Calculated properties

formula	space group	system	method	remark	result	lab value
orthorhombic CuBTe2	Pna2_1, No. 33	-	r²SCAN+rVV10	-	V/N 21.4 A^3/atom	-
UBC	Cmcm	-	DFT (PBEsol)	-	shear elastic modulus 159 GPa; Young modulus 386 GPa	-
triclinic Ba7Sr6Hg(O2)14	P-1, No. 2	-	DD-r²SCANH with spin-orbit coupling	-	calculated bandgap energy 4.74 eV	-
monoclinic LiNiVO4	P2/c, No. 13	-	r²SCAN+U	-	density ρ 4.36 g/cm^3; ΔE vs. competing phases -8 meV per atom	LiNiVO4 (spinel, Fd-3m): density = 4.328 g/cm³ (X-ray density)
monoclinic Lu7InCr12O48	C2, No. 5	interstitial Ag atom	r2SCAN meta-GGA	may include the filling of a band	Ag binding energy (one added atom) 0.11 eV	-
hexagonal Hf4AlPb2N2	P6_3/mmc, No. 194	-	r²SCAN+rVV10	-	magnetization M 0.00 μ_B/atom	-
orthorhombic Mo3Si5B	Cmcm, No. 63	-	r2SCAN meta-GGA	-	V/N 12.5 A^3/atom	-
tetragonal Zn4TeSe2S	I-42m, No. 121	(102) face	r2SCAN meta-GGA	-	ionization potential 5.86 eV	-
monoclinic CaSc2HfTe6	C2/m, No. 12	-	r²SCAN+rVV10	-	bulk modulus K 31 GPa	-
tetragonal MnNi2Pt3	P4/mmm, No. 123	-	r2SCAN meta-GGA	-	bulk modulus K 214 GPa	-
Nb12O29	C2/m	neutral O vacancy	r2SCAN meta-GGA	-	change in total supercell magnetisation on introducing a vacancy 1.94 μB	-
rhombohedral KW3Te3	R-3, No. 148	(3-1-21) face	r²SCAN+rVV10	-	surface energy γ 0.65 J/m²	-
hexagonal Sc2Re3Al	P6_3/mmc, No. 194	-	r2SCAN meta-GGA	-	shear elastic modulus 75 GPa; Young modulus 198 GPa	-
PrPtSb	P-6m2	-	r2SCAN meta-GGA	4f moments left out	magnetization M 0.00 μ_B/atom	-
orthorhombic Ta3Be2Si	Fddd, No. 70	(031) face	r2SCAN meta-GGA	-	surface energy γ 2.90 J/m²	-
NaSi4As5	P21/m	-	HSE06 hybrid DFT	-	calculated Eg (direct) 1.18 eV	-
NaCd11Zn11BO24	P1	-	B3LYP	-	V/N 13.9 A^3/atom	-
hexagonal CsTi12Mo3C12O6	P-62m, No. 189	-	r2SCAN meta-GGA	-	ΔE vs. competing phases 21 meV per atom; total DOS at the Fermi energy 0.25 per eV per atom	-
monoclinic GaCrMo2O8	Cm, No. 8	-	r²SCAN+U	-	largest local moment 2.36 μB; saturation magnetisation μ_0M_s 0.00 T; energy gain of the FM state over the most stable alternative spin configuration -17 meV per magnetic atom	-
Be3TaN3	P63/mmc	(10-12) surface	r2SCAN meta-GGA	-	surface energy γ 2.29 J/m²	-
cubic ordered Zr0.25Ti0.75N	Pm-3m, No. 221	-	RPA on RPBE's orbitals, for r²SCAN+rVV10's lowest face	-	E_surf (RPA) 1.68 J/m²	-
monoclinic Cs2TeSe4	C2/m, No. 12	-	r²SCAN+rVV10	-	surface energy weighted by Wulff facet area fractions 0.28 J/m²; area fraction of the dominant facet family in the Wulff shape 40 %; particle flatness (Wulff model) 1.07; elongation of the Wulff polyhedron 1.38; degree of sphericity of the equilibrium crystal habit 0.90; 5 nm particle formation energy -0.699 eV atom⁻¹	-
monoclinic MgZn2Be3Te6	C2, No. 5	-	HSE06 with spin-orbit coupling where it matters, averaged at 300 K, over all directions	-	average hole effective mass (HSE06) 0.48 m_e	-
Sm3Os4Ge13	Pm-3n	(100) surface	r2SCAN meta-GGA	-	surface energy γ 1.25 J/m²	-
double perovskite Sr2AlSbO6	-	-	r²SCAN+rVV10	-	density ρ 5.99 g/cm^3; ΔE vs. competing phases -53 meV per atom; cohesive energy 5.62 eV atom⁻¹	-
ZrPt5Al	P4/mmm	-	r2SCAN meta-GGA	-	density ρ 15.97 g/cm^3; ΔE vs. competing phases 13 meV per atom; cohesive energy 6.40 eV atom⁻¹; total DOS at the Fermi energy 0.27 per eV per atom	-
tetragonal CdIn2GeN4	I-4, No. 82	start: HSE06	G₀W₀@HSE06	-	lowest direct QP gap from one-shot GW starting from HSE06 1.27 eV; Eg^dir − Eg (HSE06+G0W0) 0.00 eV	-
tetragonal La4SnSb2	I-42d, No. 122	-	r2SCAN meta-GGA	-	formation energy per atom -1.20 eV atom⁻¹	-
orthorhombic Cu2MoO4	Fddd, No. 70	-	the study of doping limits (r²SCAN, against HSE06's band edges)	-	CBM energy minus n-type Fermi-level pinning energy 1.26 eV; p-type doping limit relative to the valence band maximum -0.09 eV; doping limit (lesser of n-type and p-type) -0.09 eV	-
orthorhombic BaCa2Ru2O7	Cmc2_1, No. 36	-	r2SCAN meta-GGA	the magnetic order is undecided	largest local moment 1.10 μB; saturation magnetisation μ_0M_s 0.30 T; magnitude of the spin polarisation of the Fermi-level density of states 100 %; energy gain of the FM state over the most stable alternative spin configuration 0.0 meV per magnetic atom	-
Nd3Ni6Si2	Im-3m	-	r2SCAN meta-GGA	4f levels left out	calculated bandgap energy 0.00 eV	-
Cu8Mo3SO19F	Pm	-	HSE06 hybrid DFT	-	magnetization M 0.22 μ_B/atom	-